Relaxed structures from a DFT study of atomic Al adsorbed on Al/Sc-terminated Al3Sc(111) precovered with 15.3 Al per nm²

They can include metastable forms and reference structures, such as a clean host or a free molecule. Learned potentials proposed many of the starting structures, and made any amorphous part.

A slab (Al116Sc28), relaxed in rev-vdW-DF2 with the first 56 atoms held:
144
Lattice="15.3199 0 0 -7.66 13.2674 0 0 0 25" pbc="T T F"
Sc 0 0 6
Al 7.66 0 6
Al 2.736 0.948 6
Al 10.396 0.948 6
Sc 5.471 1.895 6
Al 13.131 1.895 6
Al 0.547 2.843 6
Al 8.207 2.843 6
Al 3.283 3.791 6
Sc 10.943 3.791 6
Al -1.641 4.738 6
Al 6.019 4.738 6
Sc 1.094 5.686 6
Al 8.754 5.686 6
Al -3.83 6.634 6
Al 3.83 6.634 6
Al -1.094 7.581 6
Sc 6.566 7.581 6
Al 1.641 8.529 6
Al 9.301 8.529 6
Sc -3.283 9.477 6
Al 4.377 9.477 6
Al -0.547 10.424 6
Al 7.113 10.424 6
Al -5.471 11.372 6
Sc 2.189 11.372 6
Al -2.736 12.32 6
Al 4.924 12.32 6
Al 6.019 0.316 8.364
Al 13.678 0.316 8.364
Al 1.094 1.264 8.364
Sc 8.754 1.264 8.364
Al 3.83 2.211 8.364
Al 11.49 2.211 8.364
Sc -1.094 3.159 8.364
Al 6.566 3.159 8.364
Al 1.641 4.107 8.364
Al 9.301 4.107 8.364
Sc 4.377 5.054 8.364
Al 12.037 5.054 8.364
Al -0.547 6.002 8.364
Al 7.113 6.002 8.364
Al 2.189 6.95 8.364
Sc 9.848 6.95 8.364
Al -2.736 7.897 8.364
Al 4.924 7.897 8.364
Sc 0 8.845 8.364
Al 7.66 8.845 8.364
Al -4.924 9.793 8.364
Al 2.736 9.793 8.364
Al -2.189 10.74 8.364
Sc 5.471 10.74 8.364
Al 0.547 11.688 8.364
Al 8.207 11.688 8.364
Sc -4.377 12.636 8.364
Al 3.283 12.636 8.364
Al 4.396 0.63 10.728
Al -0.521 1.578 10.719
Al 7.131 1.582 10.733
Sc 2.22 2.534 10.739
Al 9.841 2.514 10.723
Al 4.932 3.509 10.719
Al 12.622 3.457 10.718
Al 10.393 5.358 10.73
Al 5.455 6.338 10.729
Al 8.213 7.26 10.739
Al -4.385 8.179 10.719
Sc 3.272 8.23 10.733
Al -1.631 9.131 10.749
Al 6.001 9.188 10.715
Al -3.826 11.042 10.734
Al 6.561 12.001 10.729
Al -5.982 12.946 10.722
Sc 12.039 0.637 10.752
Al 0.025 4.426 10.801
Sc 7.669 4.428 10.787
Al 2.717 5.395 10.803
Sc -2.188 6.287 10.765
Al 0.544 7.241 10.801
Al 1.08 10.115 10.752
Sc 8.754 10.103 10.766
Al 3.811 11.078 10.765
Sc -1.097 11.998 10.767
Al 1.635 12.96 10.764
Sc 5.506 1.962 13.034
Sc 10.976 3.721 13.015
Sc 6.535 7.658 13.012
Sc -3.337 9.399 13.027
Sc -7.589 13.239 13.005
Al 2.801 0.939 13.112
Al 13.217 1.853 13.109
Al 0.623 2.798 13.12
Al 6.015 4.842 13.113
Al 11.452 6.548 13.141
Al 1.557 8.578 13.096
Al 4.335 9.546 13.105
Al 7.077 10.453 13.145
Al 7.579 0.019 13.161
Al 10.412 0.938 13.171
Al 8.23 2.884 13.203
Al 3.344 3.848 13.151
Al -1.625 4.657 13.241
Al 3.811 6.698 13.235
Al -1.139 7.548 13.184
Al 9.276 8.485 13.164
Al -0.627 10.39 13.171
Al -5.434 11.367 13.165
Sc 2.111 11.441 13.192
Al -2.757 12.302 13.231
Al 4.94 12.339 13.242
Al 8.741 5.682 13.31
Sc 1.096 5.676 13.366
Al 14.027 0.543 15.511
Al 1.451 1.005 15.492
Al 4.137 1.407 15.54
Al 9.933 2.321 15.52
Al 12.527 2.82 15.535
Al 5.319 3.806 15.486
Al 6.608 6.231 15.537
Al -3.211 7.637 15.529
Al 4.929 8.268 15.497
Al 7.566 9.008 15.52
Al -5.046 9.616 15.53
Al 3.296 10.251 15.539
Al 8.391 11.675 15.533
Al 7.165 1.939 15.596
Al 11.032 5.078 15.586
Al 2.111 7.801 15.596
Al -2.181 10.191 15.576
Al 1.108 13.106 15.574
Al -0.131 3.22 15.702
Al 0.557 10.352 15.671
Al 2.51 3.558 15.769
Al 9.262 7.043 15.847
Al 5.824 11.111 15.774
Al -4.255 12.113 15.808
Al -1.603 12.795 15.758
Al 3.779 13.099 15.756
Al -0.53 7.85 15.886
Al 8.398 4.394 15.975
Al -1.636 5.399 15.989
Al 3.789 5.885 16.119
Al 1.01 5.609 16.622
Al 2.168 11.606 17.457

A slab (Al116Sc28), relaxed in rev-vdW-DF2 with the first 56 atoms held:
144
Lattice="15.3199 0 0 -7.66 13.2674 0 0 0 25" pbc="T T F"
Sc 0 0 6
Al 7.66 0 6
Al 2.736 0.948 6
Al 10.396 0.948 6
Sc 5.471 1.895 6
Al 13.131 1.895 6
Al 0.547 2.843 6
Al 8.207 2.843 6
Al 3.283 3.791 6
Sc 10.943 3.791 6
Al -1.641 4.738 6
Al 6.019 4.738 6
Sc 1.094 5.686 6
Al 8.754 5.686 6
Al -3.83 6.634 6
Al 3.83 6.634 6
Al -1.094 7.581 6
Sc 6.566 7.581 6
Al 1.641 8.529 6
Al 9.301 8.529 6
Sc -3.283 9.477 6
Al 4.377 9.477 6
Al -0.547 10.424 6
Al 7.113 10.424 6
Al -5.471 11.372 6
Sc 2.189 11.372 6
Al -2.736 12.32 6
Al 4.924 12.32 6
Al 6.019 0.316 8.364
Al 13.678 0.316 8.364
Al 1.094 1.264 8.364
Sc 8.754 1.264 8.364
Al 3.83 2.211 8.364
Al 11.49 2.211 8.364
Sc -1.094 3.159 8.364
Al 6.566 3.159 8.364
Al 1.641 4.107 8.364
Al 9.301 4.107 8.364
Sc 4.377 5.054 8.364
Al 12.037 5.054 8.364
Al -0.547 6.002 8.364
Al 7.113 6.002 8.364
Al 2.189 6.95 8.364
Sc 9.848 6.95 8.364
Al -2.736 7.897 8.364
Al 4.924 7.897 8.364
Sc 0 8.845 8.364
Al 7.66 8.845 8.364
Al -4.924 9.793 8.364
Al 2.736 9.793 8.364
Al -2.189 10.74 8.364
Sc 5.471 10.74 8.364
Al 0.547 11.688 8.364
Al 8.207 11.688 8.364
Sc -4.377 12.636 8.364
Al 3.283 12.636 8.364
Al 4.399 0.634 10.726
Al -0.513 1.578 10.732
Al 7.139 1.581 10.722
Al 9.847 2.507 10.726
Al 12.624 3.446 10.721
Al 4.93 3.524 10.715
Al 10.393 5.354 10.734
Al 5.458 6.346 10.731
Al 8.207 7.264 10.745
Al -4.389 8.181 10.726
Al -1.658 9.134 10.739
Al 6.001 9.192 10.721
Al 1.054 10.089 10.717
Al -3.825 11.054 10.747
Al 3.822 11.068 10.732
Al 6.571 12.007 10.744
Al -5.977 12.954 10.723
Al 1.631 12.969 10.725
Sc 12.039 0.626 10.787
Sc 2.228 2.539 10.751
Al 0.032 4.425 10.799
Sc 7.668 4.423 10.782
Al 2.72 5.395 10.798
Sc -2.194 6.279 10.754
Al 0.536 7.241 10.799
Sc 3.257 8.239 10.751
Sc 8.758 10.108 10.771
Sc -1.094 12.008 10.788
Sc 5.535 1.98 13.009
Sc 10.985 3.701 13.027
Sc 6.531 7.68 13.032
Sc -3.346 9.406 13.049
Sc 2.096 11.385 13.015
Sc -7.55 13.249 13.034
Al 2.842 0.96 13.119
Al 13.233 1.835 13.134
Al 0.636 2.81 13.14
Al 6.021 4.855 13.118
Al 11.449 6.542 13.131
Al 3.813 6.725 13.143
Al 4.318 9.562 13.126
Al -0.642 10.367 13.128
Al 7.608 0.005 13.192
Al 10.42 0.897 13.194
Al 8.246 2.891 13.183
Al 3.35 3.851 13.21
Al -1.62 4.651 13.198
Al -1.161 7.53 13.156
Al 9.277 8.479 13.17
Al 1.558 8.556 13.199
Al 7.092 10.471 13.171
Al -5.414 11.377 13.175
Al 8.748 5.687 13.293
Al -2.722 12.325 13.292
Al 4.929 12.323 13.286
Sc 1.094 5.688 13.354
Al 1.611 0.989 15.528
Al 7.184 1.79 15.472
Al 10.017 2.335 15.538
Al 12.639 2.926 15.53
Al 5.377 3.777 15.51
Al -3.19 7.596 15.531
Al 4.901 8.444 15.523
Al 0.613 10.342 15.524
Al 1.437 12.898 15.493
Al 14.234 0.706 15.579
Al 4.336 1.267 15.553
Al 11.005 5.092 15.577
Al 6.521 6.265 15.574
Al 7.527 9.065 15.565
Al -5.053 9.552 15.565
Al -2.103 10.072 15.607
Al 3.31 10.668 15.553
Al 8.484 11.685 15.567
Al 0.032 3.274 15.756
Al 3.723 5.941 15.757
Al 9.172 7.012 15.833
Al -0.447 7.827 15.795
Al 5.881 11.295 15.816
Al -4.083 11.995 15.822
Al 11.672 0.098 15.935
Al 2.677 3.487 15.938
Al 8.32 4.329 15.926
Al -1.558 5.415 15.905
Al 2.205 8.117 15.894
Al -1.303 12.595 16.01
Al 1.106 5.678 16.55
Al 8.673 1.223 17.701

A slab (Al116Sc28), relaxed in rev-vdW-DF2 with the first 56 atoms held:
144
Lattice="15.3199 0 0 -7.66 13.2674 0 0 0 25" pbc="T T F"
Sc 0 0 6
Al 7.66 0 6
Al 2.736 0.948 6
Al 10.396 0.948 6
Sc 5.471 1.895 6
Al 13.131 1.895 6
Al 0.547 2.843 6
Al 8.207 2.843 6
Al 3.283 3.791 6
Sc 10.943 3.791 6
Al -1.641 4.738 6
Al 6.019 4.738 6
Sc 1.094 5.686 6
Al 8.754 5.686 6
Al -3.83 6.634 6
Al 3.83 6.634 6
Al -1.094 7.581 6
Sc 6.566 7.581 6
Al 1.641 8.529 6
Al 9.301 8.529 6
Sc -3.283 9.477 6
Al 4.377 9.477 6
Al -0.547 10.424 6
Al 7.113 10.424 6
Al -5.471 11.372 6
Sc 2.189 11.372 6
Al -2.736 12.32 6
Al 4.924 12.32 6
Al 6.019 0.316 8.364
Al 13.678 0.316 8.364
Al 1.094 1.264 8.364
Sc 8.754 1.264 8.364
Al 3.83 2.211 8.364
Al 11.49 2.211 8.364
Sc -1.094 3.159 8.364
Al 6.566 3.159 8.364
Al 1.641 4.107 8.364
Al 9.301 4.107 8.364
Sc 4.377 5.054 8.364
Al 12.037 5.054 8.364
Al -0.547 6.002 8.364
Al 7.113 6.002 8.364
Al 2.189 6.95 8.364
Sc 9.848 6.95 8.364
Al -2.736 7.897 8.364
Al 4.924 7.897 8.364
Sc 0 8.845 8.364
Al 7.66 8.845 8.364
Al -4.924 9.793 8.364
Al 2.736 9.793 8.364
Al -2.189 10.74 8.364
Sc 5.471 10.74 8.364
Al 0.547 11.688 8.364
Al 8.207 11.688 8.364
Sc -4.377 12.636 8.364
Al 3.283 12.636 8.364
Al 4.404 0.642 10.75
Al -0.54 1.597 10.725
Sc 2.202 2.527 10.738
Al 12.595 3.467 10.746
Al 10.392 5.358 10.747
Sc -2.194 6.301 10.747
Al 5.472 6.332 10.703
Al 8.212 7.267 10.717
Al -4.385 8.191 10.71
Sc 3.271 8.22 10.734
Al -1.622 9.144 10.731
Al 6 9.189 10.711
Sc 8.755 10.114 10.739
Al -3.823 11.07 10.72
Al 6.55 11.998 10.719
Al -5.992 12.954 10.707
Sc 12.039 0.634 10.751
Al 7.134 1.577 10.763
Al 9.844 2.516 10.76
Al 4.929 3.49 10.756
Al 0.011 4.423 10.809
Sc 7.658 4.425 10.76
Al 2.715 5.376 10.797
Al 0.544 7.244 10.81
Al 1.084 10.101 10.765
Al 3.804 11.065 10.762
Sc -1.085 12.001 10.767
Al 1.64 12.959 10.778
Sc 6.564 7.657 12.988
Sc -3.318 9.45 12.979
Sc -7.616 13.246 12.973
Al 2.78 0.936 13.147
Sc 5.542 1.929 13.126
Al 13.189 1.861 13.127
Sc 10.944 3.746 13.112
Al 6.016 4.823 13.148
Al 3.885 6.603 13.102
Al 9.305 8.518 13.134
Al -0.595 10.364 13.15
Al 7.102 10.455 13.126
Al -5.449 11.381 13.143
Al 7.647 0.001 13.23
Al 10.414 0.909 13.211
Al 0.566 2.782 13.168
Al 8.239 2.866 13.164
Al 3.328 3.772 13.152
Al -1.663 4.673 13.2
Al 8.733 5.726 13.191
Al 11.453 6.617 13.158
Al -1.147 7.557 13.165
Al 1.603 8.542 13.212
Al 4.343 9.495 13.165
Sc 2.135 11.372 13.183
Al -2.752 12.305 13.194
Al 4.946 12.305 13.177
Sc 1.078 5.639 13.361
Al 13.817 0.383 15.446
Al 2.568 7.107 15.361
Al 1.255 1.063 15.47
Al 3.833 1.823 15.533
Al 7.05 6.238 15.527
Al -2.892 7.849 15.464
Al 5.081 8.163 15.452
Al 7.709 8.966 15.472
Al -4.967 9.772 15.488
Al -2.319 10.599 15.459
Al 8.277 11.678 15.486
Al 12.974 2.985 15.643
Al 9.006 4.408 15.619
Al 11.533 5.243 15.577
Al 3.703 12.612 15.628
Al -1.74 13.255 15.642
Al 10.439 2.087 15.705
Al 7.537 2.154 15.743
Al 5.578 3.887 15.669
Al -0.018 8.053 15.7
Al 2.968 9.903 15.688
Al 0.324 10.707 15.713
Al 2.882 4.431 15.772
Al -1.203 5.663 15.783
Al 5.681 10.823 15.756
Al -4.387 12.419 15.82
Al 1.148 13.135 15.809
Al 0.36 3.494 15.901
Al 9.659 7.142 15.851
Al 4.738 6.036 17.061
Al 1.076 5.884 17.209
Al 3.163 8.085 17.826

A slab (Al116Sc28), relaxed in rev-vdW-DF2 with the first 56 atoms held:
144
Lattice="15.3199 0 0 -7.66 13.2674 0 0 0 25" pbc="T T F"
Sc 0 0 6
Al 7.66 0 6
Al 2.736 0.948 6
Al 10.396 0.948 6
Sc 5.471 1.895 6
Al 13.131 1.895 6
Al 0.547 2.843 6
Al 8.207 2.843 6
Al 3.283 3.791 6
Sc 10.943 3.791 6
Al -1.641 4.738 6
Al 6.019 4.738 6
Sc 1.094 5.686 6
Al 8.754 5.686 6
Al -3.83 6.634 6
Al 3.83 6.634 6
Al -1.094 7.581 6
Sc 6.566 7.581 6
Al 1.641 8.529 6
Al 9.301 8.529 6
Sc -3.283 9.477 6
Al 4.377 9.477 6
Al -0.547 10.424 6
Al 7.113 10.424 6
Al -5.471 11.372 6
Sc 2.189 11.372 6
Al -2.736 12.32 6
Al 4.924 12.32 6
Al 6.019 0.316 8.364
Al 13.678 0.316 8.364
Al 1.094 1.264 8.364
Sc 8.754 1.264 8.364
Al 3.83 2.211 8.364
Al 11.49 2.211 8.364
Sc -1.094 3.159 8.364
Al 6.566 3.159 8.364
Al 1.641 4.107 8.364
Al 9.301 4.107 8.364
Sc 4.377 5.054 8.364
Al 12.037 5.054 8.364
Al -0.547 6.002 8.364
Al 7.113 6.002 8.364
Al 2.189 6.95 8.364
Sc 9.848 6.95 8.364
Al -2.736 7.897 8.364
Al 4.924 7.897 8.364
Sc 0 8.845 8.364
Al 7.66 8.845 8.364
Al -4.924 9.793 8.364
Al 2.736 9.793 8.364
Al -2.189 10.74 8.364
Sc 5.471 10.74 8.364
Al 0.547 11.688 8.364
Al 8.207 11.688 8.364
Sc -4.377 12.636 8.364
Al 3.283 12.636 8.364
Al 4.387 0.641 10.747
Sc 12.051 0.642 10.742
Al -0.536 1.601 10.729
Al 7.125 1.575 10.745
Al 4.917 3.486 10.748
Sc 7.655 4.418 10.736
Sc -2.189 6.302 10.736
Al 5.457 6.316 10.718
Al 8.222 7.255 10.718
Al -4.389 8.177 10.701
Sc 3.28 8.226 10.742
Al -1.629 9.139 10.721
Al 6.009 9.186 10.712
Al 1.085 10.1 10.741
Sc 8.763 10.11 10.742
Al -3.827 11.072 10.718
Al 3.823 11.073 10.733
Al 6.57 12.008 10.714
Al -5.997 12.961 10.718
Sc 2.193 2.541 10.77
Al 9.856 2.527 10.787
Al 12.588 3.47 10.794
Al 0.023 4.437 10.816
Al 10.398 5.337 10.787
Al 2.724 5.381 10.831
Al 0.552 7.251 10.809
Sc -1.088 12.002 10.76
Al 1.641 12.974 10.755
Sc 6.556 7.624 12.969
Sc -3.335 9.442 12.952
Sc -7.601 13.249 13.012
Al 2.768 0.927 13.146
Sc 5.497 1.903 13.1
Al 8.206 2.847 13.143
Al -1.656 4.731 13.148
Al 6.009 4.797 13.103
Al 9.287 8.499 13.125
Al 4.377 9.524 13.148
Al -0.595 10.382 13.122
Al 7.09 10.428 13.139
Al -5.449 11.364 13.149
Sc 2.159 11.397 13.069
Al 10.425 0.905 13.158
Al 13.199 1.867 13.156
Al 8.741 5.699 13.184
Al 11.455 6.603 13.162
Al 3.851 6.691 13.157
Al -1.135 7.593 13.166
Al 1.61 8.588 13.167
Al -2.752 12.282 13.198
Al 4.969 12.318 13.156
Al -0.021 13.266 13.202
Al 0.533 2.827 13.274
Sc 10.931 3.721 13.313
Al 3.341 3.794 13.274
Sc 1.136 5.711 13.409
Al 6.979 6.178 15.435
Al -2.992 7.947 15.435
Al -2.248 10.549 15.42
Al 13.852 0.211 15.49
Al 1.284 0.915 15.523
Al 4.924 8.084 15.471
Al 7.647 8.847 15.493
Al -5.041 9.702 15.506
Al 3.045 10.104 15.536
Al 8.216 11.557 15.483
Al 3.647 12.677 15.529
Al 7.441 1.737 15.556
Al 3.889 1.767 15.554
Al 5.791 3.762 15.585
Al 8.777 4.21 15.634
Al -0.574 4.429 15.61
Al 12.14 5.339 15.574
Al 12.617 2.655 15.719
Al 1.92 3.554 15.715
Al 3.786 5.562 15.748
Al 9.709 6.902 15.678
Al 2.135 7.66 15.712
Al 0.34 9.84 15.672
Al 0.927 12.504 15.69
Al -1.89 13.102 15.724
Al 10.059 1.765 15.761
Al -0.541 7.08 15.823
Al 5.66 10.758 15.829
Al -4.46 12.313 15.84
Al -0.419 2.217 17.106
Al 1.288 5.646 17.214
Al 10.807 3.868 17.281

A slab (Al115Sc28), relaxed in rev-vdW-DF2 with the first 56 atoms held:
143
Lattice="15.3199 0 0 -7.66 13.2674 0 0 0 25" pbc="T T F"
Sc 0 0 6
Al 7.66 0 6
Al 2.736 0.948 6
Al 10.396 0.948 6
Sc 5.471 1.895 6
Al 13.131 1.895 6
Al 0.547 2.843 6
Al 8.207 2.843 6
Al 3.283 3.791 6
Sc 10.943 3.791 6
Al -1.641 4.738 6
Al 6.019 4.738 6
Sc 1.094 5.686 6
Al 8.754 5.686 6
Al -3.83 6.634 6
Al 3.83 6.634 6
Al -1.094 7.581 6
Sc 6.566 7.581 6
Al 1.641 8.529 6
Al 9.301 8.529 6
Sc -3.283 9.477 6
Al 4.377 9.477 6
Al -0.547 10.424 6
Al 7.113 10.424 6
Al -5.471 11.372 6
Sc 2.189 11.372 6
Al -2.736 12.32 6
Al 4.924 12.32 6
Al 6.019 0.316 8.364
Al 13.678 0.316 8.364
Al 1.094 1.264 8.364
Sc 8.754 1.264 8.364
Al 3.83 2.211 8.364
Al 11.49 2.211 8.364
Sc -1.094 3.159 8.364
Al 6.566 3.159 8.364
Al 1.641 4.107 8.364
Al 9.301 4.107 8.364
Sc 4.377 5.054 8.364
Al 12.037 5.054 8.364
Al -0.547 6.002 8.364
Al 7.113 6.002 8.364
Al 2.189 6.95 8.364
Sc 9.848 6.95 8.364
Al -2.736 7.897 8.364
Al 4.924 7.897 8.364
Sc 0 8.845 8.364
Al 7.66 8.845 8.364
Al -4.924 9.793 8.364
Al 2.736 9.793 8.364
Al -2.189 10.74 8.364
Sc 5.471 10.74 8.364
Al 0.547 11.688 8.364
Al 8.207 11.688 8.364
Sc -4.377 12.636 8.364
Al 3.283 12.636 8.364
Al 4.401 0.634 10.73
Al -0.515 1.581 10.732
Al 7.135 1.581 10.726
Sc 2.228 2.537 10.748
Al 9.847 2.51 10.724
Al 12.623 3.448 10.719
Al 4.933 3.519 10.72
Al 10.391 5.354 10.733
Sc -2.194 6.282 10.749
Al 5.459 6.343 10.732
Al 8.206 7.266 10.745
Al -4.392 8.179 10.724
Sc 3.259 8.238 10.746
Al -1.655 9.134 10.738
Al 6.001 9.193 10.723
Al 1.057 10.091 10.718
Al -3.825 11.054 10.746
Al 3.821 11.071 10.734
Al 6.57 12.006 10.744
Al -5.975 12.953 10.725
Al 1.633 12.965 10.724
Sc 12.042 0.627 10.777
Al 0.03 4.427 10.796
Sc 7.668 4.426 10.781
Al 2.721 5.393 10.798
Al 0.537 7.241 10.798
Sc 8.757 10.11 10.772
Sc -1.095 12.005 10.782
Sc 5.537 1.973 13.021
Sc 10.984 3.701 13.021
Sc 6.53 7.677 13.035
Sc -3.348 9.402 13.041
Sc 2.094 11.389 13.019
Sc -7.552 13.252 13.033
Al 2.842 0.964 13.125
Al 13.228 1.837 13.134
Al 0.632 2.813 13.132
Al 6.024 4.847 13.128
Al 11.452 6.539 13.125
Al 3.815 6.722 13.138
Al 4.313 9.561 13.127
Al -0.641 10.371 13.133
Al 7.616 0.01 13.199
Al 10.413 0.903 13.19
Al 8.242 2.88 13.195
Al 3.35 3.847 13.211
Al -1.62 4.652 13.192
Al -1.16 7.532 13.153
Al 9.275 8.478 13.173
Al 1.561 8.559 13.185
Al 7.086 10.473 13.176
Al -5.415 11.376 13.178
Sc 1.095 5.69 13.349
Al 8.746 5.677 13.295
Al -2.718 12.32 13.285
Al 4.921 12.333 13.285
Al 1.611 0.99 15.534
Al 12.613 2.913 15.539
Al 5.413 3.765 15.53
Al -3.205 7.588 15.528
Al 4.89 8.448 15.528
Al 0.594 10.379 15.543
Al 14.225 0.702 15.57
Al 4.343 1.279 15.577
Al 7.238 1.782 15.557
Al 9.987 2.315 15.561
Al 10.992 5.081 15.575
Al 6.516 6.269 15.574
Al 7.517 9.067 15.569
Al -5.059 9.556 15.566
Al -2.124 10.069 15.595
Al 3.29 10.672 15.56
Al 8.469 11.688 15.569
Al 1.403 12.945 15.557
Al 0.027 3.276 15.745
Al 3.723 5.939 15.757
Al 9.163 7.012 15.827
Al -0.463 7.836 15.804
Al 5.863 11.295 15.822
Al -4.099 12.005 15.813
Al 11.656 0.1 15.889
Al 2.685 3.486 15.944
Al 8.316 4.335 15.902
Al -1.569 5.41 15.898
Al 2.19 8.119 15.872
Al -1.34 12.596 15.908
Al 1.1 5.679 16.54
